Simulation summary

crystal; space group; system; theory; remark; result
Ca3MgIn12; P4/mmm; neutral In vacancy (site 5 of 5), 32-atom cell, from the pure elements; r²SCAN; -; formation energy 0.61 eV
AlSr6Sb2(10-10) surface; P-62m; slab thickness = 22.4 Å; optPBE-vdW; -; computed VBM–CBM gap 0.00 eV
Pb3SnZnNi2; Cm; -; HISS; -; "mean density of states in a window of roughly ±0.4 eV centred on EF 0.307 states/eV per atom; mixing enthalpy with respect to R-3m Ni2ZnSn4 and R-3m Ni2ZnPb4 1.809 meV atom⁻¹"
CoB2SnO6; R-3; P_O center, 1/18 substitution; PBEsol; doubtful; computed largest Eg near the Fermi energy 0.227 eV
Ba3P2O2Se6; P-3m1; -; vdW-DF-C09; -; average volume per atom 27.0 Å³/atom
pyrite-type SiN2; -; Ti_Si center, 1/16 substitution; DSH; -; "computed largest Eg near the Fermi energy 4.193 eV; computed HOMO-LUMO energy gap ΔEHL 4.193 eV"
Co4HgCu3S8; R-3m; -; HSE06; doubtful: it includes the strain energy of another functional's geometry; mixing enthalpy with respect to R-3m HgCoS2 and R-3m CuCoS2 29.30 meV atom⁻¹
Co7Ga3; C2/m; (100) surface, 11.3 Å film; HSE06; doubtful: the cells may differ in a second way, such as a distortion that only some of them made, so their differences needn't come from the stated change; work function 4.46 eV